Computed values

Within r2SCAN+rVV10, a hexagonal InN(10$\bar{1}$0)/orthorhombic AlInN$_{2}$(100) [wurtzite (11-20)] junction is found to have a work of interfacial separation of 1.74 J/m², a closest atomic contact across the interface of 1.91 Å and an interface dipole potential of -0.0988 eV. a rhombohedral Sb$_{2}$Te$_{3}$(0001)/fluorite CaF$_{2}$(111) junction was studied in r2SCAN+rVV10, where its work of interfacial separation equals 0.210 J/m², its closest atomic contact across the interface equals 3.26 Å and its interface dipole potential equals 0.0868 eV. Within r2SCAN+rVV10, a TiSi$_{2}$(001) [Fddd]/orthorhombic Sr$_{2}$PdO$_{3}$(001) junction (remark: this method failed a lab check: work of separation) is found to have a work of interfacial separation of 1.59 J/m². TaAu (space group P4/mmm) was studied in DFT (r2SCAN), where its net spin moment equals 0.00 μB/atom. Within r2SCAN+rVV10 with HSE06 band edges, hexagonal MnTe(0001)/cubic AlAs(111)A is found to have a valence band step from AlAs to MnTe of 1.51 eV and a conduction band step from AlAs to MnTe of 0.596 eV. Within r2SCAN+rVV10, a β-W(100)/orthorhombic ScAlN$_{2}$(010) [wurtzite (10-10)] junction (remark: this method failed a lab check: work of separation) is found to have a work of interfacial separation of 3.33 J/m². Within r2SCAN+rVV10, a tetragonal Sn(110)/hexagonal CdSe(10$\bar{1}$0) junction (remark: this method failed a lab check: work of separation) is found to have a work of interfacial separation of 0.537 J/m². Cr$_{3}$Si/Si(111) was studied in r2SCAN with HSE06 band edges, where its electron barrier height equals 0.472 eV and its hole barrier height equals 0.647 eV. 4H SiC(11-20) on P3221 SiO2(10-10) was studied in r2SCAN+rVV10, where its work of interfacial separation equals 3.15 J/m², its closest atomic contact across the interface equals 1.64 Å and its interface dipole potential equals 0.407 eV. Fm-3m Ir(110) on P42/mnm RuO2(100), fit 2 was studied in r2SCAN+rVV10, where its work of interfacial separation equals 2.87 J/m², its closest atomic contact across the interface equals 1.96 Å and its ΔΦ (Ir relative to RuO$_{2}$) equals -0.742 eV. a Si$_{1-x}$Sn$_{x}$ (x = 0.0625)/Si heterostructure, (001) orientation, at the in-plane lattice constant of Ge was studied in HSE06+SOC, where its conduction band step from Si$_{0.9375}$Sn$_{0.0625}$ to Si equals -0.142 eV, its valence band step from Si to Si$_{0.9375}$Sn$_{0.0625}$ equals 0.0657 eV, its calculated E$_{g}$(Si$_{0.9375}$Sn$_{0.0625}$) equals 0.545 eV and its calculated E$_{g}$(Si) equals 0.469 eV. tetragonal ZrO$_{2}$(100)/rhombohedral AlF$_{3}$(01$\bar{1}$2) was studied in r2SCAN+rVV10 with HSE06 band edges, where its valence band step from AlF$_{3}$ to ZrO$_{2}$ equals 7.24 eV and its conduction band step from AlF$_{3}$ to ZrO$_{2}$ equals 2.18 eV. BL InSiS$_{3}$ was studied in r2SCAN+rVV10, where its out-of-plane interlayer force constant per unit area equals 47.8 GPa/nm, its interlayer shear stiffness equals 10.1 GPa/nm and its van der Waals gap (nucleus to nucleus) equals 3.20 Å. a tetragonal Ga$_{2}$AsP(100) [zincblende (110)]/orthorhombic SrSnO$_{3}$(010) junction, lattice match 4 was studied in r2SCAN+rVV10, where its work of interfacial separation equals 1.31 J/m², its closest atomic contact across the interface equals 1.91 Å and its interface dipole potential equals 0.832 eV. rhombohedral RbSmS$_{2}$(10$\bar{1}$4) with a cubic Ca(111) overlayer was studied in r2SCAN+rVV10 with HSE06 band edges (remark: this method failed a lab check: a barrier's change between two metals on one substrate; 4f levels left out), where its electron barrier height equals 0.259 eV and its hole barrier height equals 2.83 eV. R-3m Sb2Te3(0001) on F-43m InP(111)B was studied in r2SCAN+rVV10, where its work of interfacial separation equals 0.359 J/m², its closest atomic contact across the interface equals 3.53 Å and its interface dipole potential equals -0.882 eV.